Relaxed structures from a DFT study of these cases:
- interstitial O in ZrSi2 (Cmcm)
- interstitial O next to a vacancy of Zr in ZrSi2 (Cmcm)
- off-center O on Si's site in ZrSi2 (Cmcm)

They can include metastable forms and reference structures, such as a clean host or a free molecule. Learned potentials proposed many of the starting structures, and made any amorphous part.

A periodic cell (OSi144Zr71), relaxed in r2SCAN:
216
Lattice="-11.0661 0 10.9963 -11.0661 0 -10.9963 0 -14.8708 10.9963" pbc="T T T"
Si -12.902 -0.696 -8.295
Si -9.217 -0.769 -8.24
Si -9.223 -3.706 -6.411
Zr -11.073 -1.568 -6.419
Si -11.076 -8.212 -4.574
Zr -12.916 -5.864 -4.579
Zr -9.228 -5.861 -4.579
Si -11.068 -3.721 -4.584
Si -16.596 -0.768 -4.588
Si -12.913 -0.767 -4.587
Si -9.22 -0.77 -4.587
Si -5.528 -0.651 -4.491
Zr -14.755 -1.576 -2.753
Zr -11.071 -1.576 -2.75
Si -11.074 -6.678 -2.745
Si -12.911 -3.716 -2.749
Si -9.217 -3.709 -2.749
Si -5.537 -3.714 -2.744
Zr -7.402 -1.598 -2.738
Zr -11.074 -13.306 -0.926
Si -12.894 -11.188 -0.856
Si -9.233 -11.162 -0.917
Si -14.764 -8.218 -0.901
Si -11.072 -8.219 -0.914
Si -7.38 -8.2 -0.916
Zr -16.599 -5.867 -0.912
Zr -12.916 -5.869 -0.914
Zr -9.226 -5.867 -0.914
Zr -5.532 -5.866 -0.916
Si -14.755 -3.726 -0.916
Si -11.066 -3.727 -0.919
Si -7.374 -3.73 -0.916
Si -3.69 -3.718 -0.918
Si -20.282 -0.777 -0.917
Si -16.598 -0.765 -0.919
Si -12.912 -0.768 -0.92
Si -9.229 -0.777 -0.917
Si -5.489 -0.653 -0.948
Si -1.868 -0.725 -0.901
Si -11.057 -11.146 0.923
Si -7.377 -11.148 0.917
Zr -12.912 -9.021 0.927
Zr -9.22 -9.01 0.918
Si -14.756 -6.676 0.928
Si -11.069 -6.677 0.917
Si -7.377 -6.666 0.916
Si -20.292 -3.709 0.921
Si -16.6 -3.717 0.919
Si -12.91 -3.718 0.915
Si -9.213 -3.71 0.917
Si -5.534 -3.707 0.907
Si -1.844 -3.708 0.912
Zr -18.441 -1.576 0.917
Zr -14.756 -1.576 0.917
Zr -11.066 -1.579 0.913
Zr -7.375 -1.568 0.892
Zr -3.692 -1.565 0.919
Zr -11.074 -13.303 2.739
Zr -7.376 -13.297 2.747
Si -9.225 -11.162 2.749
Si -7.378 -8.202 2.748
Si -3.688 -8.2 2.747
Zr -9.219 -5.863 2.747
Zr -5.533 -5.86 2.749
Si -11.063 -3.729 2.745
Si -7.373 -3.717 2.74
Si -3.689 -3.711 2.733
Si -0.003 -3.716 2.748
Si -16.602 -0.771 2.748
Si -12.905 -0.792 2.739
Si -9.211 -0.771 2.743
Si -5.541 -0.695 2.705
Zr -14.758 -13.277 2.756
Si -12.912 -11.152 2.762
Si -16.604 -11.144 2.77
Si -18.457 -8.195 2.763
Si -14.754 -8.215 2.76
Si -11.065 -8.207 2.752
Zr -20.293 -5.856 2.756
Zr -16.602 -5.859 2.755
Zr -12.91 -5.863 2.751
Zr -1.846 -5.859 2.752
Si -18.446 -3.718 2.756
Si -14.756 -3.719 2.756
Si -12.905 -14.105 4.579
Si -9.214 -14.092 4.587
Si -11.071 -11.151 4.576
Si -7.367 -11.153 4.596
Si -18.441 -11.147 4.58
Si -14.756 -11.135 4.58
Zr -16.607 -9 4.596
Zr -12.906 -9.004 4.592
Zr -9.219 -9.015 4.584
Zr -5.534 -9.005 4.572
Si -18.451 -6.66 4.589
Si -14.755 -6.666 4.583
Si -11.063 -6.667 4.582
Si -7.375 -6.67 4.582
Si -3.69 -6.675 4.585
Si -16.602 -3.708 4.592
Si -12.912 -3.714 4.582
Si -9.211 -3.72 4.578
Si -5.526 -3.71 4.574
Si -1.848 -3.707 4.577
Zr -18.434 -1.569 4.593
Zr -14.762 -1.565 4.6
Zr -11.053 -1.592 4.567
Zr -7.367 -1.574 4.573
Zr -3.689 -1.56 4.56
Zr -3.644 -13.344 6.304
Zr -18.444 -13.298 6.416
Zr -14.755 -13.292 6.408
Zr -11.059 -13.297 6.42
Zr -7.341 -13.293 6.448
Si -16.603 -11.154 6.42
Si -12.907 -11.156 6.42
Si -9.214 -11.161 6.42
Si -5.536 -11.141 6.369
Si -18.45 -8.198 6.42
Si -14.755 -8.198 6.419
Si -11.064 -8.2 6.416
Si -7.376 -8.21 6.416
Si -3.694 -8.215 6.42
Zr -16.601 -5.865 6.415
Zr -12.908 -5.861 6.413
Zr -9.217 -5.865 6.414
Zr -5.53 -5.865 6.416
Si -18.44 -3.72 6.415
Si -14.758 -3.72 6.425
Si -11.057 -3.73 6.411
Si -7.373 -3.724 6.41
Si -3.689 -3.718 6.406
Si -12.872 -0.809 6.402
Si -9.213 -0.773 6.404
Si -16.597 -14.104 8.243
Si -12.91 -14.105 8.243
Si -9.205 -14.115 8.248
Si -18.442 -11.148 8.247
Si -14.756 -11.146 8.245
Si -11.071 -11.145 8.247
Zr -20.285 -9.011 8.249
Zr -16.6 -9.007 8.249
Zr -12.912 -9.006 8.249
Zr -9.23 -9.003 8.249
Si -18.447 -6.662 8.249
Si -14.754 -6.661 8.248
Si -11.065 -6.664 8.247
Si -9.216 -3.718 8.243
Si -5.531 -3.718 8.247
Zr -14.747 -1.58 8.232
Zr -7.372 -1.58 8.248
Si -22.116 -11.16 8.251
Si -7.403 -11.147 8.259
Zr -1.857 -9.058 8.261
Zr -5.54 -9.044 8.264
Si -7.375 -6.674 8.251
Si -3.692 -6.684 8.253
Si -12.902 -3.716 8.25
Zr -11.042 -1.593 8.254
Si -5.338 -13.877 8.386
O -3.993 -12.779 8.475
Si -3.753 -11.107 8.527
Zr -18.448 -13.299 10.08
Zr -14.754 -13.296 10.079
Zr -11.06 -13.295 10.077
Zr -7.389 -13.284 10.09
Si -16.602 -11.158 10.078
Si -12.911 -11.156 10.078
Si -9.225 -11.148 10.084
Si -14.755 -8.197 10.08
Si -11.07 -8.195 10.081
Si -7.386 -8.206 10.091
Zr -12.911 -5.862 10.081
Zr -9.221 -5.863 10.083
Si -11.063 -3.728 10.084
Si -7.375 -3.726 10.081
Si -5.636 -11.113 10.204
Si -5.41 -13.981 11.835
Si -1.976 -13.982 11.822
Si -3.707 -11.223 11.828
Si -20.299 -14.111 11.911
Si -16.6 -14.102 11.91
Si -12.905 -14.111 11.909
Si -9.214 -14.115 11.909
Si -14.754 -11.146 11.907
Si -11.071 -11.143 11.913
Si -7.417 -11.127 11.943
Zr -16.599 -9.008 11.909
Zr -12.912 -9.006 11.911
Zr -9.236 -8.997 11.923
Zr -5.553 -8.99 11.945
Si -14.754 -6.661 11.914
Si -11.069 -6.66 11.916
Si -7.384 -6.662 11.921
Zr -11.057 -1.579 11.906
Zr -14.749 -13.295 13.734
Zr -11.057 -13.298 13.732
Zr -7.37 -13.298 13.734
Si -16.599 -11.157 13.734
Si -12.907 -11.158 13.735
Si -9.231 -11.155 13.759
Si -11.074 -8.196 13.751
Si -16.597 -14.111 15.571
Si -12.877 -14.135 15.555
Si -9.213 -14.097 15.571
Si -5.537 -14.104 15.576
Si -11.08 -11.156 15.592
Si -14.748 -11.145 15.571
Zr -12.915 -9.014 15.58
Zr -9.232 -9.012 15.587
Si -11.073 -6.669 15.585
Zr -11.064 -13.315 17.412
Si -12.918 -11.17 17.405
Si -9.227 -11.162 17.417
Si -12.92 -14.198 19.235
Si -9.223 -14.117 19.241

A periodic cell (OSi144Zr71), relaxed in r2SCAN:
216
Lattice="-11.0661 0 10.9963 -11.0661 0 -10.9963 0 -14.8708 10.9963" pbc="T T T"
Si -12.906 -0.7 -8.289
Si -9.22 -0.765 -8.243
Si -9.219 -3.71 -6.416
Zr -11.069 -1.567 -6.422
Si -11.051 -8.197 -4.595
Zr -12.904 -5.857 -4.588
Zr -9.219 -5.862 -4.589
Si -11.062 -3.721 -4.587
Si -16.6 -0.776 -4.58
Si -12.909 -0.765 -4.585
Si -9.221 -0.771 -4.587
Si -5.538 -0.694 -4.524
Si -11.06 -6.67 -2.754
Si -9.215 -3.713 -2.755
Zr -14.757 -1.578 -2.752
Zr -11.071 -1.579 -2.752
Si -12.908 -3.717 -2.75
Si -5.536 -3.715 -2.746
Zr -7.396 -1.597 -2.745
Zr -11.079 -13.286 -0.916
Si -9.236 -11.153 -0.916
Si -14.736 -8.213 -0.925
Si -11.053 -8.208 -0.916
Si -7.376 -8.195 -0.916
Zr -16.592 -5.867 -0.919
Zr -12.907 -5.866 -0.918
Zr -9.221 -5.865 -0.916
Zr -5.533 -5.865 -0.916
Si -14.751 -3.727 -0.917
Si -11.065 -3.726 -0.918
Si -7.383 -3.736 -0.918
Si -3.692 -3.721 -0.917
Si -20.289 -0.769 -0.915
Si -16.6 -0.767 -0.917
Si -12.913 -0.765 -0.916
Si -9.238 -0.772 -0.912
Si -5.538 -0.762 -0.942
Si -1.881 -0.677 -0.913
Si -14.686 -11.168 0.934
Si -11.055 -11.145 0.91
Si -7.374 -11.147 0.918
Zr -12.898 -9.014 0.916
Zr -9.214 -9.006 0.921
Si -14.75 -6.682 0.915
Si -11.066 -6.673 0.919
Si -7.379 -6.664 0.919
Si -16.599 -3.717 0.915
Si -12.912 -3.719 0.916
Si -9.224 -3.721 0.925
Si -5.539 -3.719 0.916
Si -1.843 -3.709 0.914
Zr -18.445 -1.577 0.914
Zr -14.757 -1.579 0.918
Zr -11.074 -1.586 0.924
Zr -7.401 -1.605 0.912
Zr -3.69 -1.584 0.925
Zr -11.076 -13.302 2.741
Si -9.231 -11.159 2.743
Si -5.537 -11.152 2.745
Si -18.433 -8.21 2.744
Si -14.747 -8.218 2.749
Si -3.687 -8.196 2.745
Zr -20.282 -5.86 2.743
Zr -16.594 -5.863 2.746
Zr -1.839 -5.861 2.746
Si -18.44 -3.722 2.75
Si -3.685 -3.721 2.735
Si -16.598 -0.771 2.749
Zr -14.774 -13.297 2.756
Zr -7.375 -13.296 2.754
Si -16.603 -11.164 2.766
Si -12.909 -11.149 2.758
Si -11.064 -8.206 2.754
Si -7.378 -8.2 2.751
Zr -12.911 -5.862 2.752
Zr -9.226 -5.867 2.755
Zr -5.534 -5.863 2.753
Si -14.755 -3.72 2.757
Si -11.07 -3.726 2.756
Si -7.384 -3.729 2.751
Si -12.915 -0.774 2.754
Si -9.229 -0.779 2.761
Si -5.554 -0.79 2.754
Si -12.911 -14.104 4.579
Si -9.213 -14.088 4.59
Si -11.064 -11.152 4.582
Si -7.371 -11.154 4.594
Si -14.757 -11.144 4.579
Si -3.686 -11.134 4.573
Zr -16.598 -9.006 4.589
Zr -12.907 -9.009 4.588
Zr -9.22 -9.015 4.587
Zr -5.532 -9 4.571
Si -18.439 -6.667 4.575
Si -14.754 -6.669 4.579
Si -11.067 -6.668 4.585
Si -7.379 -6.666 4.585
Si -3.684 -6.662 4.58
Si -16.596 -3.71 4.584
Si -12.918 -3.71 4.591
Si -9.23 -3.717 4.587
Si -5.532 -3.714 4.583
Si -1.842 -3.709 4.574
Zr -18.434 -1.571 4.586
Zr -14.761 -1.564 4.6
Zr -11.077 -1.572 4.593
Zr -7.388 -1.585 4.591
Zr -3.684 -1.572 4.572
Zr -18.447 -13.298 6.417
Zr -14.759 -13.298 6.409
Zr -11.065 -13.298 6.419
Zr -3.692 -13.28 6.398
Si -16.603 -11.156 6.418
Si -12.909 -11.157 6.417
Si -9.209 -11.164 6.421
Si -5.531 -11.151 6.392
Si -18.44 -8.198 6.411
Si -14.754 -8.198 6.416
Si -11.067 -8.2 6.417
Si -7.377 -8.208 6.413
Si -3.672 -8.21 6.404
Zr -16.598 -5.862 6.411
Zr -12.911 -5.861 6.416
Zr -9.224 -5.863 6.419
Zr -5.529 -5.864 6.414
Si -18.438 -3.719 6.415
Si -14.756 -3.712 6.43
Si -11.072 -3.717 6.425
Si -7.379 -3.727 6.418
Si -3.686 -3.722 6.408
Si -9.229 -0.763 6.419
Zr -7.338 -13.302 6.469
Si -12.907 -0.694 6.462
Si -16.601 -14.106 8.246
Si -12.916 -14.105 8.246
Si -22.115 -11.14 8.25
Si -18.44 -11.147 8.247
Si -14.758 -11.148 8.246
Si -11.076 -11.147 8.249
Si -7.415 -11.127 8.249
Si -3.573 -11.106 8.159
Zr -20.276 -9.004 8.242
Zr -16.599 -9.007 8.248
Zr -12.914 -9.008 8.249
Zr -9.229 -9.004 8.246
Zr -5.509 -9.03 8.228
Zr -1.815 -8.992 8.232
Si -18.442 -6.663 8.245
Si -14.755 -6.662 8.247
Si -11.068 -6.663 8.249
Si -7.372 -6.674 8.247
Si -3.68 -6.672 8.241
Si -9.233 -3.708 8.249
Si -5.533 -3.716 8.247
Zr -14.754 -1.566 8.247
Si -9.227 -14.115 8.253
Si -12.916 -3.704 8.252
Zr -11.067 -1.568 8.264
Zr -7.38 -1.578 8.25
Si -5.297 -13.861 8.472
O -5.275 -12.713 9.829
Si -5.401 -11.05 10.027
Zr -18.45 -13.294 10.082
Zr -14.758 -13.296 10.081
Zr -11.075 -13.297 10.082
Zr -7.447 -13.322 10.095
Si -16.603 -11.156 10.08
Si -12.918 -11.154 10.08
Si -9.232 -11.157 10.082
Si -1.94 -11.225 10.067
Si -14.755 -8.196 10.08
Si -11.066 -8.2 10.08
Si -7.362 -8.22 10.074
Zr -12.912 -5.861 10.08
Zr -9.217 -5.866 10.079
Si -11.066 -3.724 10.08
Si -7.376 -3.726 10.08
Si -1.983 -13.979 11.838
Si -5.467 -14.182 11.896
Si -20.299 -14.106 11.914
Si -16.6 -14.106 11.916
Si -12.918 -14.108 11.919
Si -9.239 -14.121 11.923
Si -7.377 -11.155 11.896
Si -14.757 -11.146 11.913
Si -11.072 -11.147 11.91
Zr -16.6 -9.006 11.911
Zr -12.911 -9.006 11.909
Zr -9.217 -9.013 11.907
Zr -5.508 -9.049 11.912
Si -14.754 -6.66 11.912
Si -11.063 -6.662 11.909
Si -7.366 -6.68 11.907
Si -9.229 -3.707 11.911
Zr -11.064 -1.568 11.9
Zr -11.07 -13.297 13.746
Zr -7.367 -13.313 13.732
Si -12.909 -11.154 13.739
Si -9.209 -11.165 13.734
Si -11.057 -8.199 13.737
Si -11.066 -3.716 13.738
Zr -14.76 -13.294 13.753
Si -16.604 -14.127 15.591
Si -12.909 -14.113 15.579
Si -9.227 -14.093 15.581
Si -5.543 -14.124 15.578
Si -7.369 -11.153 15.57
Si -11.051 -11.146 15.568
Zr -12.898 -8.999 15.561
Zr -9.213 -9.013 15.568
Si -11.058 -6.662 15.57
Zr -11.077 -13.298 17.42
Si -9.23 -11.156 17.416
Si -12.888 -11.134 17.378
Si -9.236 -14.104 19.248
Si -13.05 -13.969 19.324

A periodic cell (OSi143Zr72), relaxed in r2SCAN:
216
Lattice="-11.0661 0 10.9963 -11.0661 0 -10.9963 0 -14.8708 10.9963" pbc="T T T"
Si -9.224 -0.769 -8.25
Si -12.91 -0.776 -8.223
Si -12.91 -3.713 -6.412
Si -9.216 -3.709 -6.411
Zr -11.062 -1.573 -6.408
Si -11.065 -8.198 -4.586
Zr -12.91 -5.858 -4.581
Zr -9.219 -5.857 -4.581
Si -11.064 -3.721 -4.579
Si -16.608 -0.766 -4.579
Si -12.91 -0.771 -4.576
Si -9.212 -0.766 -4.579
Si -5.512 -0.775 -4.578
Si -11.064 -6.663 -2.748
Si -16.606 -3.71 -2.745
Si -12.91 -3.711 -2.748
Si -9.215 -3.71 -2.745
Si -5.532 -3.723 -2.738
Zr -14.759 -1.573 -2.749
Zr -11.062 -1.573 -2.749
Zr -7.368 -1.572 -2.746
Si -1.844 -0.623 -1.001
Zr -11.072 -13.297 -0.886
Si -9.236 -11.165 -0.912
Si -14.755 -8.201 -0.914
Si -11.066 -8.201 -0.914
Si -7.385 -8.207 -0.917
Zr -16.598 -5.859 -0.914
Zr -12.91 -5.857 -0.916
Zr -9.223 -5.859 -0.914
Zr -5.54 -5.871 -0.908
Si -14.757 -3.721 -0.917
Si -11.064 -3.721 -0.917
Si -7.374 -3.722 -0.914
Si -20.289 -0.765 -0.904
Si -16.605 -0.764 -0.919
Si -12.91 -0.768 -0.922
Si -9.216 -0.764 -0.919
Si -5.531 -0.765 -0.904
Si -11.067 -11.154 0.913
Si -7.384 -11.152 0.912
Zr -12.91 -9.005 0.92
Zr -9.225 -9.01 0.919
Si -14.754 -6.667 0.919
Si -11.067 -6.667 0.919
Si -7.383 -6.67 0.918
Si -20.288 -3.712 0.919
Si -16.599 -3.711 0.919
Si -12.91 -3.712 0.917
Si -9.222 -3.711 0.919
Si -5.532 -3.712 0.919
Si -1.844 -3.719 0.917
Zr -18.439 -1.572 0.924
Zr -14.757 -1.573 0.91
Zr -11.064 -1.573 0.91
Zr -7.382 -1.572 0.924
Zr -3.672 -1.575 0.914
Zr -14.749 -13.3 2.747
Zr -11.072 -13.3 2.747
Zr -7.375 -13.3 2.75
Si -12.91 -11.16 2.748
Si -5.539 -11.154 2.741
Si -18.439 -8.202 2.749
Si -7.382 -8.202 2.749
Si -3.695 -8.199 2.744
Si -12.91 -0.793 2.716
Si -5.53 -0.769 2.746
Si -9.222 -11.161 2.751
Si -14.754 -8.203 2.751
Si -11.067 -8.203 2.751
Zr -20.283 -5.858 2.752
Zr -16.595 -5.857 2.753
Zr -12.91 -5.856 2.751
Zr -9.225 -5.857 2.753
Zr -5.538 -5.858 2.752
Zr -1.844 -5.861 2.754
Si -18.44 -3.718 2.754
Si -14.751 -3.716 2.758
Si -11.07 -3.716 2.758
Si -7.381 -3.718 2.754
Si -3.689 -3.721 2.75
Si 0 -3.721 2.75
Si -16.585 -0.765 2.757
Si -9.236 -0.765 2.757
Si -12.91 -14.108 4.591
Si -9.213 -14.105 4.584
Si -14.755 -11.152 4.581
Si -11.066 -11.152 4.581
Si -7.374 -11.149 4.581
Si -3.69 -11.133 4.569
Zr -16.599 -9.013 4.582
Zr -12.91 -9.012 4.584
Zr -9.222 -9.013 4.582
Zr -5.536 -9.004 4.576
Si -18.44 -6.667 4.583
Si -14.754 -6.67 4.583
Si -11.066 -6.67 4.583
Si -7.38 -6.667 4.583
Si -3.694 -6.66 4.58
Si -16.59 -3.708 4.587
Si -12.91 -3.71 4.601
Si -9.231 -3.708 4.587
Si -5.538 -3.709 4.585
Zr -18.435 -1.567 4.586
Zr -14.737 -1.559 4.608
Zr -11.084 -1.559 4.608
Zr -7.386 -1.567 4.586
Zr -3.692 -1.573 4.588
Zr -18.47 -13.299 6.417
Zr -14.76 -13.3 6.412
Zr -11.06 -13.3 6.412
Zr -7.351 -13.299 6.417
Zr -3.609 -13.258 6.38
Si -16.61 -11.162 6.414
Si -12.91 -11.162 6.413
Si -9.211 -11.162 6.414
Si -5.515 -11.158 6.411
Si -1.844 -11.076 6.389
Si -18.446 -8.206 6.415
Si -14.757 -8.206 6.416
Si -11.064 -8.206 6.416
Si -7.375 -8.206 6.415
Si -3.69 -8.198 6.41
Zr -16.6 -5.865 6.415
Zr -12.91 -5.879 6.414
Zr -9.22 -5.865 6.415
Zr -5.536 -5.857 6.416
Si -18.436 -3.721 6.419
Si -14.745 -3.731 6.427
Si -11.076 -3.731 6.427
Si -7.384 -3.721 6.419
Si -3.691 -3.721 6.417
Si -9.243 -0.775 6.418
Si -12.91 -0.703 6.557
Si -16.613 -14.101 8.245
Si -12.91 -14.102 8.244
Si -9.208 -14.101 8.245
Si -5.46 -14.107 8.248
Si -18.455 -11.149 8.243
Si -14.759 -11.15 8.243
Si -11.062 -11.15 8.243
Si -7.366 -11.149 8.243
Zr -20.294 -9.015 8.245
Zr -16.603 -9.013 8.245
Zr -12.91 -9.012 8.245
Zr -9.218 -9.013 8.245
Zr -5.527 -9.015 8.245
Si -18.446 -6.671 8.248
Si -7.375 -6.671 8.248
Si -3.691 -6.663 8.248
Si -3.652 -11.154 8.25
Si -0.036 -11.154 8.25
Zr -1.844 -8.978 8.253
Si -14.758 -6.668 8.25
Si -11.062 -6.668 8.25
Si -12.91 -3.741 8.258
Si -9.223 -3.723 8.258
Zr -14.782 -1.648 8.28
Zr -11.039 -1.648 8.28
Zr -7.387 -1.572 8.25
Zr -18.462 -13.298 10.071
Zr -14.761 -13.297 10.07
Zr -11.06 -13.297 10.07
Zr -7.358 -13.298 10.071
Zr -3.683 -13.297 10.111
Si -16.607 -11.161 10.075
Si -12.91 -11.159 10.075
Si -9.214 -11.161 10.075
Si -5.519 -11.165 10.084
Si -1.844 -11.17 10.065
Si -14.759 -8.206 10.08
Si -11.062 -8.206 10.08
Si -7.37 -8.207 10.079
Zr -12.91 -5.882 10.089
Zr -9.215 -5.871 10.088
Si -14.751 -3.737 10.094
Si -11.07 -3.737 10.094
Si -7.38 -3.722 10.082
Si -1.844 -14.155 11.913
Si -20.293 -14.089 11.915
Si -16.604 -14.102 11.908
Si -12.91 -14.104 11.895
Si -9.217 -14.102 11.908
Si -5.528 -14.089 11.915
Si -7.371 -11.152 11.908
Si -3.688 -11.154 11.91
Si -14.757 -11.145 11.903
Si -11.064 -11.145 11.903
Zr -16.606 -9.011 11.908
Zr -12.91 -9.009 11.906
Zr -9.215 -9.011 11.908
Zr -5.53 -9.01 11.915
Si -14.759 -6.666 11.914
Si -11.062 -6.666 11.914
Si -7.372 -6.67 11.914
Zr -11.083 -1.575 11.911
Zr -14.759 -13.293 13.728
Zr -11.062 -13.293 13.728
Zr -7.38 -13.3 13.746
Si -12.91 -11.153 13.735
Si -9.216 -11.154 13.738
Si -5.533 -11.161 13.747
Si -11.06 -8.199 13.74
Si -12.91 -14.177 15.502
Si -16.579 -14.101 15.584
Si -9.242 -14.101 15.584
Si -5.541 -14.105 15.58
Si -11.065 -11.133 15.566
Si -7.381 -11.149 15.578
Zr -12.91 -8.985 15.561
Zr -9.218 -9.004 15.572
Si -11.061 -6.66 15.577
Zr -11.146 -13.258 17.376
Si -9.24 -11.158 17.407
O -12.91 -14.047 18.37
Si -9.295 -14.107 19.244

A periodic cell (OSi143Zr72), relaxed in r2SCAN:
216
Lattice="-11.0661 0 10.9963 -11.0661 0 -10.9963 0 -14.8708 10.9963" pbc="T T T"
Si -9.222 -0.756 -8.253
Si -12.91 -0.761 -8.245
Si -12.911 -3.716 -6.411
Si -9.221 -3.713 -6.416
Zr -11.063 -1.575 -6.414
Si -11.053 -8.205 -4.596
Zr -12.912 -5.866 -4.581
Zr -9.218 -5.86 -4.584
Si -11.065 -3.727 -4.582
Si -16.602 -0.777 -4.576
Si -12.908 -0.776 -4.578
Si -9.219 -0.775 -4.579
Si -5.537 -0.765 -4.583
Si -5.529 -3.71 -2.75
Si -11.066 -6.69 -2.747
Si -16.599 -3.719 -2.744
Si -12.909 -3.722 -2.747
Si -9.221 -3.721 -2.746
Zr -14.754 -1.58 -2.748
Zr -11.065 -1.581 -2.749
Zr -7.375 -1.576 -2.747
Zr -11.088 -13.182 -0.905
Si -14.721 -8.318 -0.933
Si -11.073 -8.248 -0.928
Si -7.368 -8.195 -0.915
Zr -16.597 -5.865 -0.916
Zr -12.909 -5.872 -0.919
Zr -9.22 -5.865 -0.913
Zr -5.528 -5.855 -0.915
Si -14.752 -3.731 -0.915
Si -11.065 -3.73 -0.917
Si -7.377 -3.724 -0.915
Si -3.689 -3.711 -0.915
Si -16.598 -0.773 -0.917
Si -12.909 -0.774 -0.917
Si -9.221 -0.766 -0.917
Si -20.294 -0.742 -0.912
Si -5.534 -0.745 -0.915
Si -1.848 -0.716 -0.915
O -12.19 -11.196 -0.218
Zr -12.891 -9.13 0.892
Zr -9.203 -9.015 0.925
Si -14.731 -6.746 0.895
Si -11.076 -6.706 0.909
Si -7.373 -6.664 0.918
Si -20.288 -3.709 0.915
Si -16.596 -3.72 0.912
Si -12.911 -3.721 0.912
Si -9.225 -3.72 0.914
Si -5.534 -3.71 0.917
Si -1.845 -3.703 0.917
Zr -18.448 -1.573 0.912
Zr -14.753 -1.579 0.914
Zr -11.067 -1.579 0.915
Zr -7.38 -1.577 0.917
Zr -3.691 -1.565 0.919
Si -11.018 -11.154 0.983
Zr -7.373 -13.304 2.749
Si -18.443 -8.201 2.746
Si -14.737 -8.243 2.736
Si -11.084 -8.234 2.735
Si -3.688 -8.203 2.749
Zr -20.288 -5.857 2.747
Zr -16.589 -5.867 2.738
Zr -12.91 -5.861 2.748
Zr -9.229 -5.867 2.745
Zr -1.845 -5.856 2.748
Si -18.44 -3.724 2.746
Si -14.751 -3.727 2.745
Si -11.069 -3.724 2.749
Si -3.688 -3.716 2.749
Si -16.597 -0.774 2.747
Si -12.91 -0.774 2.747
Si -9.225 -0.772 2.75
Zr -14.77 -13.319 2.776
Zr -11.054 -13.302 2.776
Si -12.904 -11.183 2.782
Si -9.169 -11.161 2.796
Si -7.372 -8.198 2.752
Zr -5.531 -5.857 2.751
Si -7.38 -3.725 2.75
Si -5.543 -0.773 2.755
Si -12.909 -14.108 4.592
Si -9.214 -14.11 4.591
Si -14.759 -11.156 4.59
Si -18.443 -11.149 4.584
Si -11.068 -11.15 4.591
Si -7.371 -11.148 4.59
Zr -16.595 -9.011 4.578
Zr -12.912 -9.013 4.587
Zr -9.22 -9.003 4.583
Zr -5.534 -9.008 4.579
Si -18.437 -6.661 4.576
Si -14.749 -6.681 4.57
Si -11.073 -6.68 4.572
Si -7.378 -6.659 4.581
Si -3.689 -6.669 4.582
Si -16.596 -3.716 4.576
Si -12.911 -3.714 4.574
Si -9.227 -3.714 4.581
Si -5.534 -3.714 4.587
Zr -18.443 -1.579 4.579
Zr -14.752 -1.572 4.584
Zr -11.068 -1.57 4.586
Zr -7.383 -1.577 4.587
Zr -3.692 -1.575 4.585
Zr -18.444 -13.297 6.419
Zr -14.757 -13.302 6.42
Zr -11.063 -13.298 6.42
Zr -7.379 -13.297 6.415
Zr -3.697 -13.302 6.395
Si -16.6 -11.157 6.412
Si -12.912 -11.161 6.422
Si -9.214 -11.155 6.423
Si -1.845 -11.163 6.436
Si -20.296 -11.147 6.423
Si -18.433 -8.196 6.408
Si -14.752 -8.2 6.413
Si -11.07 -8.198 6.415
Si -7.381 -8.197 6.414
Si -3.691 -8.214 6.408
Zr -16.593 -5.858 6.411
Zr -12.911 -5.857 6.414
Zr -9.228 -5.858 6.414
Zr -5.531 -5.865 6.42
Si -18.44 -3.723 6.413
Si -14.752 -3.714 6.415
Si -11.069 -3.714 6.419
Si -7.379 -3.723 6.417
Si -3.689 -3.727 6.417
Si -9.225 -0.754 6.425
Si -12.911 -0.733 6.426
Si -5.496 -11.155 6.453
Si -16.6 -14.109 8.249
Si -12.909 -14.109 8.248
Si -9.221 -14.106 8.248
Si -5.538 -14.095 8.246
Si -22.065 -11.119 8.172
Si -18.435 -11.143 8.246
Si -14.753 -11.15 8.249
Si -7.388 -11.145 8.245
Zr -20.259 -8.987 8.234
Zr -16.592 -9.005 8.245
Zr -12.912 -9.008 8.248
Zr -9.229 -9.004 8.246
Zr -5.554 -9.001 8.242
Zr -1.833 -8.998 8.183
Si -18.435 -6.662 8.243
Si -14.752 -6.664 8.246
Si -11.07 -6.66 8.247
Si -7.381 -6.662 8.246
Si -12.912 -3.702 8.248
Si -9.226 -3.707 8.25
Zr -14.751 -1.561 8.248
Si -11.07 -11.147 8.251
Si -3.685 -11.148 8.263
Si -3.682 -6.715 8.265
Zr -7.382 -1.572 8.252
Zr -11.074 -1.55 8.254
Zr -18.435 -13.296 10.077
Zr -14.754 -13.3 10.079
Zr -11.067 -13.298 10.078
Zr -7.385 -13.29 10.081
Zr -3.756 -13.306 10.092
Si -16.59 -11.158 10.077
Si -12.912 -11.158 10.079
Si -9.23 -11.155 10.08
Si -5.514 -11.157 10.08
Si -20.246 -11.141 10.082
Si -14.753 -8.197 10.079
Si -11.071 -8.195 10.079
Si -7.385 -8.198 10.078
Zr -12.912 -5.852 10.08
Zr -9.228 -5.855 10.08
Si -11.069 -3.71 10.079
Si -7.375 -3.725 10.08
Si -20.309 -14.075 11.903
Si -16.598 -14.11 11.911
Si -12.91 -14.11 11.91
Si -9.224 -14.107 11.913
Si -5.548 -14.101 11.925
Si -1.853 -14.07 11.925
Si -18.435 -11.15 11.909
Si -14.752 -11.15 11.91
Si -11.072 -11.148 11.908
Si -7.397 -11.149 11.916
Zr -16.594 -9.008 11.915
Zr -12.912 -9.007 11.911
Zr -9.229 -9.004 11.912
Zr -5.554 -9.012 11.912
Si -14.753 -6.665 11.913
Si -11.068 -6.663 11.911
Si -7.378 -6.669 11.913
Zr -11.07 -1.562 11.91
Si -3.773 -11.178 11.962
Zr -14.755 -13.301 13.739
Zr -11.067 -13.299 13.738
Si -12.908 -11.16 13.738
Si -9.223 -11.156 13.743
Si -5.524 -11.165 13.732
Si -11.068 -8.199 13.744
Si -11.066 -3.716 13.741
Zr -7.389 -13.301 13.753
Si -16.59 -11.16 13.75
Si -16.599 -14.107 15.574
Si -12.912 -14.102 15.57
Si -9.225 -14.103 15.578
Si -5.541 -14.109 15.587
Si -14.757 -11.15 15.57
Si -11.064 -11.146 15.562
Zr -12.909 -9.012 15.574
Zr -9.215 -9.004 15.566
Si -11.065 -6.661 15.575
Zr -11.068 -13.294 17.392
Si -9.243 -14.072 19.253
Si -12.925 -14.019 19.258
